Calculated properties

Crystal & System & Functional & Remark & ΔZPE of activation from the adsorbed state [eV] & Difference in zero-point vibrational energy between the transition state and the separated reactants [eV] \\
\hline
LiF(100) & ligand transfer F* + BF2Cl → Cl* + BF3, which hands Cl to a top Li atom (originally bonded to 5 F), 1.18 nm² cell & r²SCAN+rVV10 & the saddle may be that of another motion & 0.01 & 0.02 \\